DFT results

[r²SCAN] amorphous InGaZnO4 (cooled at 3 K/ps), O atom (bonded to 2 In and 1 Ga at 1.83 to 2.11 Å), defect-free, quenched sample 1 (remark: such values missed their lab check; a learned potential made the glass): quadrupole coupling C_Q of ¹⁷O = 5.45 MHz, field-gradient asymmetry η = 0.49
[r2SCAN+rVV10] dimerized Si(100) slab (2×1 reconstruction, one terminal H per dimer atom), band of the Ru-C stretch of CH bonded to two C and Ru (mixed with the motion of the slab's own bonds; Ru-Si stretch of Si bonded to Ru and four Si; the lower in wavenumber of 2 such; one mode per cell) at the reacting site after the step Si-H* + RuCp2 → Si-Ru(C5H5)* + CpH, 1.2 nm² cell (remark: the product may have lower forms; less sure, as it couples to atoms that were held): share of the named motion in the band = 53 %